Relaxed structures from a DFT study of these cases:
- H2 adsorbed on amorphous HfO2 with 6.7 OH per nm², carrying the product of O-H* + Mo(NtBu)2(NMe2)2 → O-Mo(NtBu)2(NMe2)* + HNMe2
- the reaction Mo(NtBu)2(NMe2)* + H2 → MoH(NtBu)2* + HNMe2 on amorphous HfO2 with 6.7 OH per nm², carrying the product of O-H* + Mo(NtBu)2(NMe2)2 → O-Mo(NtBu)2(NMe2)* + HNMe2
- the reaction Mo(NtBu)2(NMe2)* + H2 → MoH(NtBu)(NHtBu)(NMe2)* on amorphous HfO2 with 6.7 OH per nm², carrying the product of O-H* + Mo(NtBu)2(NMe2)2 → O-Mo(NtBu)2(NMe2)* + HNMe2

They can include metastable forms and reference structures, such as a clean host or a free molecule. Learned potentials proposed many of the starting structures, and made any amorphous part.

A slab (C10H53Hf56MoN3O126), relaxed in r2SCAN+rVV10 with the first 98 atoms held:
249
Lattice="15.2472 0 0 -0.319 15.6743 0 0 0 32.5" pbc="T T F"
H 7.604 2.005 6
H -0.179 9.842 6
O 8.225 2.324 6.655
O 0.442 10.161 6.655
H 1.45 0.731 7.021
H 4.524 0.803 7.005
H 8.914 8.568 7.021
H 11.988 8.641 7.005
O 8.821 7.727 7.479
O 1.038 15.564 7.479
O 3.826 1.022 7.627
O 11.291 8.86 7.627
H 10.919 1.131 7.691
H 3.136 8.968 7.691
O 7.547 5.319 7.869
O -0.236 13.156 7.869
O 5.129 7.232 8.066
O 12.593 15.069 8.066
Hf 7.816 3.453 8.209
H 10.625 4.383 8.22
Hf 0.033 11.29 8.209
H 2.842 12.22 8.22
O 5.897 3.012 8.3
O 10.089 3.586 8.312
O 13.361 10.85 8.3
O 2.306 11.423 8.312
O 10.721 0.922 8.61
Hf 7.031 7.106 8.559
O 2.938 8.759 8.61
Hf 14.495 14.944 8.559
O 2.511 3.734 8.75
O 9.975 11.571 8.75
O 11.856 6.194 8.916
Hf 10.344 7.409 8.914
O 4.073 14.031 8.916
Hf 2.561 15.247 8.914
Hf 4.123 2.649 8.981
H 1.353 7.215 8.958
Hf 11.587 10.486 8.981
H 8.817 15.052 8.958
O 14.827 1.235 9.287
O 7.044 9.072 9.287
O 0.89 6.638 9.578
O 8.354 14.475 9.578
O 14.596 4.25 9.751
Hf 4.214 7.455 9.782
O 6.813 12.087 9.751
Hf 11.678 15.292 9.782
O 8.764 6.704 9.932
O 0.981 14.541 9.932
Hf 10.463 2.474 10.042
Hf 2.68 10.312 10.042
O 3.262 1.059 10.13
O 8.433 2.797 10.117
Hf 1.417 4.688 10.109
O 10.726 8.896 10.13
O 0.65 10.634 10.117
Hf 8.881 12.526 10.109
Hf 13.088 5.505 10.356
O 3.423 5.713 10.389
O 6.07 6.754 10.431
Hf 5.305 13.342 10.356
O 10.887 13.55 10.389
O 13.534 14.591 10.431
O 11.571 4.074 10.567
O 3.788 11.911 10.567
O 12.37 1.489 10.836
Hf 14.381 2.308 10.78
O 4.587 9.326 10.836
Hf 6.598 10.145 10.78
O 4.514 3.097 10.872
O 11.978 10.934 10.872
O 10.217 0.44 10.973
O 13.995 7.212 10.951
O 2.434 8.277 10.973
O 6.212 15.049 10.951
O 1.076 2.909 11.216
O 8.54 10.746 11.216
O 6.831 4.718 11.661
Hf 7.788 6.702 11.7
Hf 0.68 7.495 11.69
O 14.295 12.555 11.661
Hf 0.005 14.54 11.7
Hf 8.144 15.332 11.69
Hf 4.758 4.939 11.828
Hf 12.222 12.776 11.828
Hf 2.804 2.056 11.92
Hf 10.268 9.893 11.92
O 0.854 5.526 11.956
O 8.318 13.363 11.956
O 11.955 6.266 12.061
O 4.172 14.104 12.061
O 10.081 2.694 12.168
Hf 8.046 3.218 12.179
O 13.575 4.257 12.203
O 2.298 10.531 12.168
Hf 0.263 11.055 12.179
O 5.792 12.095 12.203
O 1.742 0.349 12.341
O 14.596 0.897 12.267
O 7.285 1.349 12.337
O 9.206 8.18 12.332
O 6.819 8.719 12.25
O 14.744 9.182 12.331
O 1.375 13.031 12.539
O 3.05 4.088 12.6
Hf 11.307 4.391 12.633
O 9.193 5.188 12.552
O 10.509 11.923 12.587
Hf 3.572 12.191 12.632
Hf 11.376 0.89 12.742
O 4.587 6.871 12.804
Hf 13.145 7.802 12.762
Hf 3.6 8.744 12.775
O 12.053 14.701 12.796
Hf 5.346 15.616 12.799
O 4.256 1.303 13.143
O 11.685 9.079 13.159
O 9.648 0.069 13.47
O 12.133 2.625 13.495
O 1.853 7.919 13.48
Hf 14.957 4.735 13.609
O 14.542 6.731 13.609
O 4.37 10.46 13.552
Hf 7.183 12.566 13.599
O 6.819 14.58 13.58
O 7.343 6.655 13.726
O 14.795 14.51 13.726
O 5.152 4.561 13.931
O 12.613 12.395 13.916
Hf 0.569 0.938 13.989
Hf 8.03 8.774 13.972
O 2.186 2.28 14.211
O 9.654 10.113 14.202
O 0.086 11.402 14.248
O 14.934 2.772 14.268
O 7.879 3.58 14.254
O 7.145 10.611 14.255
O 10.695 4.803 14.532
O 2.856 12.606 14.482
Hf 3.084 4.214 14.587
Hf 10.546 12.047 14.571
Hf 0.923 13.338 14.727
O 11.82 0.541 14.842
O 1.391 5.273 14.804
Hf 8.734 5.511 14.757
Hf 5.465 6.692 14.751
O 8.854 13.097 14.812
Hf 12.934 14.529 14.754
H 15.004 7.16 14.927
O 4.031 8.376 14.878
H 7.261 14.996 14.852
O 5.978 1.413 15.028
O 13.403 9.233 15.019
O 4.462 14.941 15.007
Hf 3.669 1.039 15.112
Hf 13.133 2.318 15.145
O 13.413 4.497 15.096
O 9.439 7.591 15.066
O 5.622 12.376 15.059
O 1.662 15.439 15.061
Hf 11.13 8.857 15.156
O 12.242 7.084 15.309
Hf 5.399 10.189 15.26
O 14.252 0.585 15.401
Hf 6.187 3.435 15.392
Hf 2.204 7.292 15.393
O 6.474 8.41 15.368
Hf 13.638 11.259 15.379
Hf 9.682 15.125 15.381
O 3.738 5.934 15.636
O 11.208 13.771 15.625
O 4.097 3.001 15.833
O 0.124 7.412 15.847
O 11.559 10.862 15.823
O 7.622 15.244 15.792
O 6.82 5.378 15.875
O 14.27 13.208 15.855
Hf 4.041 13.232 15.952
Hf 11.876 5.273 16.086
H 8.405 9.564 16.647
H 8.507 11.344 16.578
O 11.997 3.109 16.719
O 9.77 5.316 16.71
O 4.079 11.112 16.651
O 1.98 13.236 16.677
Hf 6.329 0.308 16.76
Hf 13.723 8.158 16.801
H 3.313 10.592 16.944
O 10.115 0.651 16.98
H 11.274 2.522 17.01
O 2.304 8.477 17.005
O 4.219 0.644 17.174
O 6.654 2.429 17.195
O 11.655 8.703 17.248
O 14.117 10.288 17.177
C 8.186 10.496 17.183
N 6.743 10.583 17.447
H 1.62 13.814 17.356
O 5.419 13.924 17.42
H 9.383 5.782 17.457
H 9.335 0.704 17.555
O 13.001 6.236 17.618
H 1.513 8.533 17.563
H 11.599 9.594 17.612
H 4.073 1.423 17.723
H 6.7 8.492 17.741
H 7.13 2.622 18.006
H 14.591 10.466 17.992
H 8.765 10.482 18.114
C 6.344 9.397 18.24
H 5.258 9.353 18.328
Mo 6.214 12.399 18.318
O 7.447 0.354 18.437
H 13.284 5.957 18.489
O 14.844 8.25 18.495
H 7.339 15.136 18.746
H 10.347 12.654 18.754
H 9.978 14.375 18.929
H -0.114 7.478 18.985
N 7.727 12.938 19.021
H 6.772 9.43 19.249
H 2.481 12.18 19.287
C 10.039 13.425 19.464
N 5.104 11.928 19.554
H 3.41 9.915 19.875
H 3.147 13.645 20.03
C 8.69 13.068 20.098
H 5.557 0.374 20.179
H 9.127 10.939 20.182
C 2.896 12.598 20.207
H 10.807 13.513 20.237
H 4.966 0.407 20.633
C 4.148 11.816 20.624
H 8.209 15.141 20.582
C 3.811 10.332 20.801
C 8.784 11.734 20.846
H 2.138 12.544 20.991
H 4.7 9.766 21.082
C 8.252 14.168 21.071
H 7.808 11.454 21.246
H 7.268 13.94 21.483
H 3.06 10.217 21.586
H 9.491 11.816 21.674
H 4.975 13.45 21.781
C 4.732 12.395 21.915
H 8.966 14.233 21.895
H 5.639 11.86 22.201
H 4.006 12.305 22.725

A slab (C10H53Hf56MoN3O126), relaxed in r2SCAN+rVV10 with the first 98 atoms held:
249
Lattice="15.2472 0 0 -0.319 15.6743 0 0 0 32.5" pbc="T T F"
H 7.604 2.005 6
H -0.179 9.842 6
O 8.225 2.324 6.655
O 0.442 10.161 6.655
H 1.45 0.731 7.021
H 4.524 0.803 7.005
H 8.914 8.568 7.021
H 11.988 8.641 7.005
O 8.821 7.727 7.479
O 1.038 15.564 7.479
O 3.826 1.022 7.627
O 11.291 8.86 7.627
H 10.919 1.131 7.691
H 3.136 8.968 7.691
O 7.547 5.319 7.869
O -0.236 13.156 7.869
O 5.129 7.232 8.066
O 12.593 15.069 8.066
Hf 7.816 3.453 8.209
H 10.625 4.383 8.22
Hf 0.033 11.29 8.209
H 2.842 12.22 8.22
O 5.897 3.012 8.3
O 10.089 3.586 8.312
O 13.361 10.85 8.3
O 2.306 11.423 8.312
O 10.721 0.922 8.61
Hf 7.031 7.106 8.559
O 2.938 8.759 8.61
Hf 14.495 14.944 8.559
O 2.511 3.734 8.75
O 9.975 11.571 8.75
O 11.856 6.194 8.916
Hf 10.344 7.409 8.914
O 4.073 14.031 8.916
Hf 2.561 15.247 8.914
Hf 4.123 2.649 8.981
H 1.353 7.215 8.958
Hf 11.587 10.486 8.981
H 8.817 15.052 8.958
O 14.827 1.235 9.287
O 7.044 9.072 9.287
O 0.89 6.638 9.578
O 8.354 14.475 9.578
O 14.596 4.25 9.751
Hf 4.214 7.455 9.782
O 6.813 12.087 9.751
Hf 11.678 15.292 9.782
O 8.764 6.704 9.932
O 0.981 14.541 9.932
Hf 10.463 2.474 10.042
Hf 2.68 10.312 10.042
O 3.262 1.059 10.13
O 8.433 2.797 10.117
Hf 1.417 4.688 10.109
O 10.726 8.896 10.13
O 0.65 10.634 10.117
Hf 8.881 12.526 10.109
Hf 13.088 5.505 10.356
O 3.423 5.713 10.389
O 6.07 6.754 10.431
Hf 5.305 13.342 10.356
O 10.887 13.55 10.389
O 13.534 14.591 10.431
O 11.571 4.074 10.567
O 3.788 11.911 10.567
O 12.37 1.489 10.836
Hf 14.381 2.308 10.78
O 4.587 9.326 10.836
Hf 6.598 10.145 10.78
O 4.514 3.097 10.872
O 11.978 10.934 10.872
O 10.217 0.44 10.973
O 13.995 7.212 10.951
O 2.434 8.277 10.973
O 6.212 15.049 10.951
O 1.076 2.909 11.216
O 8.54 10.746 11.216
O 6.831 4.718 11.661
Hf 7.788 6.702 11.7
Hf 0.68 7.495 11.69
O 14.295 12.555 11.661
Hf 0.005 14.54 11.7
Hf 8.144 15.332 11.69
Hf 4.758 4.939 11.828
Hf 12.222 12.776 11.828
Hf 2.804 2.056 11.92
Hf 10.268 9.893 11.92
O 0.854 5.526 11.956
O 8.318 13.363 11.956
O 11.955 6.266 12.061
O 4.172 14.104 12.061
O 10.081 2.694 12.168
Hf 8.046 3.218 12.179
O 13.575 4.257 12.203
O 2.298 10.531 12.168
Hf 0.263 11.055 12.179
O 5.792 12.095 12.203
O 1.737 0.347 12.338
O 14.593 0.888 12.264
O 7.281 1.348 12.332
O 9.205 8.184 12.339
O 6.817 8.717 12.261
O 14.743 9.183 12.33
O 1.405 13.023 12.543
O 3.05 4.083 12.597
Hf 11.308 4.39 12.634
O 9.194 5.19 12.554
O 10.513 11.914 12.597
Hf 3.522 12.233 12.638
Hf 11.377 0.888 12.743
Hf 3.593 8.729 12.743
O 4.589 6.862 12.792
Hf 13.144 7.803 12.765
O 12.055 14.699 12.793
Hf 5.354 15.628 12.789
O 4.223 1.259 13.145
O 11.682 9.079 13.162
O 9.639 0.074 13.467
O 12.134 2.623 13.492
O 1.848 7.912 13.468
O 4.355 10.463 13.485
Hf 14.955 4.731 13.609
O 14.541 6.729 13.609
Hf 7.176 12.567 13.605
O 6.792 14.574 13.601
O 7.348 6.655 13.733
O 14.813 14.496 13.728
O 5.158 4.564 13.92
O 12.622 12.391 13.914
Hf 0.568 0.932 13.987
Hf 8.046 8.764 13.993
O 2.181 2.277 14.224
O 7.888 3.57 14.247
O 9.658 10.107 14.242
O 7.159 10.601 14.236
O 0.11 11.406 14.246
O 14.927 2.766 14.259
O 10.698 4.795 14.535
O 2.926 12.676 14.52
Hf 3.083 4.213 14.581
Hf 10.552 12.042 14.582
O 11.816 0.54 14.838
O 1.39 5.272 14.801
Hf 8.742 5.506 14.761
Hf 5.474 6.687 14.751
O 4.038 8.374 14.829
O 8.863 13.108 14.799
Hf 0.972 13.347 14.755
Hf 12.947 14.52 14.753
H 15.005 7.149 14.925
H 7.256 14.998 14.89
O 5.953 1.399 14.984
O 13.412 9.227 15.016
Hf 3.655 1.01 15.135
Hf 13.131 2.312 15.143
O 13.415 4.494 15.096
O 9.452 7.579 15.073
Hf 5.36 10.154 15.131
O 5.661 12.329 15.12
O 1.652 15.424 15.068
Hf 11.144 8.859 15.166
O 4.463 14.924 15.187
O 12.247 7.081 15.312
O 14.251 0.58 15.395
Hf 6.189 3.418 15.371
Hf 2.199 7.292 15.373
O 6.473 8.416 15.395
Hf 13.661 11.262 15.374
Hf 9.676 15.113 15.37
O 3.737 5.944 15.623
O 11.215 13.77 15.613
O 4.117 3.027 15.815
O 0.132 7.402 15.844
O 11.585 10.865 15.828
O 7.613 15.25 15.825
O 6.819 5.358 15.87
O 14.28 13.206 15.861
Hf 11.882 5.272 16.089
Hf 4.116 13.103 16.121
O 4.152 10.928 16.634
Hf 6.232 0.266 16.715
O 12.002 3.108 16.721
O 9.774 5.313 16.717
O 1.995 13.147 16.703
Hf 13.736 8.156 16.803
H 8.125 11.56 16.799
O 2.319 8.536 16.942
H 3.423 10.336 16.905
O 10.141 0.618 16.99
H 11.283 2.521 17.02
O 4.194 0.867 17.207
O 6.698 2.38 17.174
O 14.135 10.284 17.171
O 11.674 8.706 17.257
H 9.398 5.814 17.446
H 4.143 1.768 17.546
H 1.547 8.596 17.524
H 9.255 10.351 17.458
H 1.609 13.586 17.466
O 5.155 14.16 17.532
H 9.398 0.568 17.605
O 13.011 6.234 17.618
H 11.634 9.599 17.62
C 8.361 10.944 17.67
H 7.535 10.25 17.85
H 9.437 13.496 17.81
H 7.144 2.71 17.956
H 14.616 10.462 17.982
H 10.639 12.302 18.324
H 13.293 5.958 18.49
O 14.865 8.249 18.487
O 6.973 15.615 18.506
C 9.727 12.827 18.621
C 8.594 11.835 18.9
H -0.083 7.485 18.982
N 7.396 12.595 19.126
H 7.32 0.498 19.287
H 5.647 10.49 19.291
Mo 6.026 13.636 19.296
H 3.887 10.316 19.355
N 4.607 12.284 19.532
H 9.934 13.438 19.501
H 2.509 12.262 19.649
C 4.744 10.866 19.766
H 3.247 13.867 19.796
H 9.813 10.386 19.947
C 8.912 10.977 20.127
C 3.368 12.812 20.06
H 8.087 10.294 20.338
H 4.499 0.96 20.352
H 4.106 1.593 20.369
H 4.796 10.643 20.844
N 5.98 14.494 20.849
H 9.074 11.605 21.003
H 8.323 0.576 21.247
H 3.329 12.74 21.159
H 6.742 1.312 21.621
H 8.437 13.853 21.765
C 7.496 0.599 21.962
C 6.563 14.873 22.109
C 7.65 13.878 22.521
H 7.229 12.875 22.607
H 7.892 0.951 22.918
H 4.667 15.605 22.868
C 5.45 14.906 23.165
H 5.005 13.915 23.268
H 8.093 14.158 23.481
H 5.849 15.213 24.135

A slab (C10H51Hf56MoN3O126), relaxed in r2SCAN+rVV10 with the first 98 atoms held:
247
Lattice="15.2472 0 0 -0.319 15.6743 0 0 0 32.5" pbc="T T F"
H 7.604 2.005 6
H -0.179 9.842 6
O 8.225 2.324 6.655
O 0.442 10.161 6.655
H 1.45 0.731 7.021
H 4.524 0.803 7.005
H 8.914 8.568 7.021
H 11.988 8.641 7.005
O 8.821 7.727 7.479
O 1.038 15.564 7.479
O 3.826 1.022 7.627
O 11.291 8.86 7.627
H 10.919 1.131 7.691
H 3.136 8.968 7.691
O 7.547 5.319 7.869
O -0.236 13.156 7.869
O 5.129 7.232 8.066
O 12.593 15.069 8.066
Hf 7.816 3.453 8.209
H 10.625 4.383 8.22
Hf 0.033 11.29 8.209
H 2.842 12.22 8.22
O 5.897 3.012 8.3
O 10.089 3.586 8.312
O 13.361 10.85 8.3
O 2.306 11.423 8.312
O 10.721 0.922 8.61
Hf 7.031 7.106 8.559
O 2.938 8.759 8.61
Hf 14.495 14.944 8.559
O 2.511 3.734 8.75
O 9.975 11.571 8.75
O 11.856 6.194 8.916
Hf 10.344 7.409 8.914
O 4.073 14.031 8.916
Hf 2.561 15.247 8.914
Hf 4.123 2.649 8.981
H 1.353 7.215 8.958
Hf 11.587 10.486 8.981
H 8.817 15.052 8.958
O 14.827 1.235 9.287
O 7.044 9.072 9.287
O 0.89 6.638 9.578
O 8.354 14.475 9.578
O 14.596 4.25 9.751
Hf 4.214 7.455 9.782
O 6.813 12.087 9.751
Hf 11.678 15.292 9.782
O 8.764 6.704 9.932
O 0.981 14.541 9.932
Hf 10.463 2.474 10.042
Hf 2.68 10.312 10.042
O 3.262 1.059 10.13
O 8.433 2.797 10.117
Hf 1.417 4.688 10.109
O 10.726 8.896 10.13
O 0.65 10.634 10.117
Hf 8.881 12.526 10.109
Hf 13.088 5.505 10.356
O 3.423 5.713 10.389
O 6.07 6.754 10.431
Hf 5.305 13.342 10.356
O 10.887 13.55 10.389
O 13.534 14.591 10.431
O 11.571 4.074 10.567
O 3.788 11.911 10.567
O 12.37 1.489 10.836
Hf 14.381 2.308 10.78
O 4.587 9.326 10.836
Hf 6.598 10.145 10.78
O 4.514 3.097 10.872
O 11.978 10.934 10.872
O 10.217 0.44 10.973
O 13.995 7.212 10.951
O 2.434 8.277 10.973
O 6.212 15.049 10.951
O 1.076 2.909 11.216
O 8.54 10.746 11.216
O 6.831 4.718 11.661
Hf 7.788 6.702 11.7
Hf 0.68 7.495 11.69
O 14.295 12.555 11.661
Hf 0.005 14.54 11.7
Hf 8.144 15.332 11.69
Hf 4.758 4.939 11.828
Hf 12.222 12.776 11.828
Hf 2.804 2.056 11.92
Hf 10.268 9.893 11.92
O 0.854 5.526 11.956
O 8.318 13.363 11.956
O 11.955 6.266 12.061
O 4.172 14.104 12.061
O 10.081 2.694 12.168
Hf 8.046 3.218 12.179
O 13.575 4.257 12.203
O 2.298 10.531 12.168
Hf 0.263 11.055 12.179
O 5.792 12.095 12.203
O 1.738 0.348 12.337
O 14.596 0.889 12.264
O 7.28 1.348 12.331
O 9.205 8.184 12.337
O 6.818 8.719 12.258
O 14.743 9.183 12.329
O 1.405 13.027 12.547
O 3.048 4.081 12.597
Hf 11.308 4.391 12.634
O 9.193 5.188 12.551
O 10.514 11.916 12.596
Hf 3.529 12.227 12.634
Hf 11.373 0.888 12.746
Hf 3.59 8.726 12.745
O 4.587 6.865 12.791
Hf 13.144 7.804 12.763
O 12.052 14.701 12.794
Hf 5.359 15.633 12.78
O 4.223 1.255 13.152
O 11.68 9.077 13.164
O 9.634 0.075 13.471
O 12.133 2.624 13.493
O 1.845 7.91 13.468
O 4.358 10.457 13.485
Hf 14.955 4.73 13.61
O 14.538 6.728 13.609
Hf 7.178 12.567 13.604
O 6.779 14.569 13.601
O 7.348 6.658 13.728
O 14.81 14.497 13.728
O 5.15 4.565 13.918
O 12.62 12.398 13.917
Hf 0.574 0.931 13.99
Hf 8.042 8.765 13.989
O 2.186 2.274 14.23
O 7.887 3.571 14.245
O 9.654 10.11 14.234
O 7.153 10.601 14.243
O 0.104 11.405 14.245
O 14.93 2.766 14.26
O 10.699 4.804 14.532
O 2.908 12.632 14.525
Hf 3.082 4.21 14.583
Hf 10.549 12.046 14.582
O 11.816 0.54 14.84
O 1.39 5.271 14.801
Hf 8.738 5.508 14.759
Hf 5.472 6.684 14.75
O 4.027 8.377 14.836
O 8.857 13.105 14.799
Hf 0.962 13.349 14.756
Hf 12.94 14.523 14.753
H 15.004 7.149 14.922
H 7.231 14.987 14.911
O 5.948 1.389 15.007
O 13.411 9.227 15.015
Hf 3.676 1.022 15.149
Hf 13.132 2.312 15.143
O 13.415 4.494 15.098
O 9.448 7.583 15.071
Hf 5.354 10.155 15.137
O 5.642 12.334 15.088
O 1.66 15.422 15.067
Hf 11.139 8.86 15.166
O 4.456 14.917 15.221
O 12.244 7.083 15.32
O 14.252 0.58 15.397
Hf 6.19 3.417 15.372
Hf 2.198 7.289 15.376
O 6.464 8.414 15.384
Hf 13.657 11.262 15.372
Hf 9.666 15.121 15.384
O 3.736 5.942 15.624
O 11.207 13.775 15.621
O 4.11 3.019 15.823
O 0.13 7.402 15.842
O 11.58 10.864 15.824
O 7.6 15.235 15.835
O 6.816 5.371 15.858
O 14.284 13.205 15.861
Hf 11.879 5.269 16.09
Hf 4.11 13.135 16.07
H 8.118 10.503 16.65
O 11.999 3.106 16.719
O 9.771 5.307 16.711
O 4.172 10.95 16.659
O 2.005 13.179 16.711
Hf 6.28 0.305 16.796
Hf 13.735 8.155 16.8
H 3.434 10.371 16.929
O 10.108 0.636 16.986
H 11.276 2.521 17.015
O 2.314 8.514 16.961
O 6.683 2.448 17.147
O 4.205 0.811 17.232
O 14.135 10.284 17.169
O 11.679 8.714 17.26
H 8.954 12.721 17.337
H 1.634 13.698 17.431
H 9.377 5.759 17.461
H 1.531 8.569 17.531
H 9.346 0.664 17.585
H 4.133 1.679 17.645
O 13.01 6.234 17.619
H 9.251 9.558 17.643
H 11.647 9.613 17.608
C 8.288 10.076 17.643
O 5.279 14.03 17.601
H 7.511 9.336 17.843
H 7.143 2.6 17.976
H 14.617 10.462 17.98
H 10.274 11.892 18.183
C 9.264 12.294 18.293
O 7.369 0.449 18.485
H 13.303 5.946 18.484
O 14.869 8.25 18.485
C 8.276 11.192 18.692
N 6.95 11.763 18.71
H -0.091 7.479 18.978
H 9.278 13.09 19.039
H 7.007 15.39 19.114
H 4.741 10.046 19.23
Mo 5.758 12.956 19.158
H 2.995 10.317 19.326
C 3.961 10.558 19.786
N 4.187 11.991 19.767
H 2.176 12.532 20.035
H 9.613 10.192 20.074
C 8.611 10.627 20.074
H 7.896 9.85 20.35
H 3.347 13.801 20.439
C 3.159 12.726 20.483
N 6.328 13.994 20.456
H 8.663 15.335 20.655
H 3.943 10.184 20.818
H 8.57 11.417 20.825
H 6.799 0.915 21.074
H 8.88 13.711 21.33
H 3.116 12.424 21.538
C 8.422 14.687 21.499
C 6.905 14.545 21.659
C 6.592 0.245 21.91
H 5.511 0.15 22.019
H 8.857 15.12 22.402
H 7.01 12.609 22.629
H 6.999 0.684 22.824
C 6.583 13.596 22.818
H 5.503 13.489 22.93
H 6.996 13.984 23.752
